- CsBiSe2 (R-3m): HISS computed band gap E_g 1.79 eV
- WTa2B6 (R-3m): WC density of states within about 0.2 eV of the Fermi energy 0.364 states/eV per atom
- GaZr6Si (P-6m2): hybrid DFT (HSE06) density of states within about 0.2 eV of the Fermi energy 0.414 states/eV per atom
- Co10MoNb (P312), at 1.5 GPa: PET-OMat-S (machine-learned potential) cell volume per atom 11.5 Å³/atom